Simulation summary

With r²SCAN, we obtain for Ca2LaSbO6 [R-3] a mean Bader charge (Ca) of 1.60 e, a mean Bader charge (La) of 2.13 e, a mean Bader charge (Sb) of 3.04 e and a mean Bader charge (O) of -1.39 e.
Calculations on Tl3AgAu2Cl9 [P-3m1, no. 164] with r2SCAN+rVV10 yield a states at Fermi level with spin-orbit coupling of 0.14 per eV per atom.
With r2SCAN+U+rVV10, we obtain for AuTiF6 [P-1, no. 2] a hole density of states mass of 19 m_e, an effective density of valence states at 300 K of 2e+21 per cm³ and a distance to the next valence band of its spin of 0.23 eV.
With r2SCAN + spin-orbit coupling, we obtain for Cu2ZnSiTe2S2 [Fmm2, no. 42] a valence spin splitting of 7 meV, a valence spin splitting coefficient α of 0.32 eV Å, a conduction spin splitting of 0.00 meV and a conduction spin splitting coefficient α of 0.20 eV Å.
With HSE, we obtain for Te2Se [Pnnm] a theoretical least direct gap of 0.61 eV, a theoretical band gap with spin-orbit coupling of 0.36 eV and a theoretical least direct gap with spin-orbit coupling of 0.36 eV.
With HSE, we obtain for BaZn2F7 [P21/c, no. 14] a sizes of the largest moments within atomic spheres (Zn) of 0.24 μB and a sizes of the largest moments within atomic spheres (F) of 0.18 μB.
Calculations on Tl4PuS4 [C2/m, no. 12] with HSE yield a theoretical band gap of 0.94 eV.
With r2SCAN+U, we obtain for chlorothionite K2Cu(SO4)Cl2 a magnetisation of 0.061 T.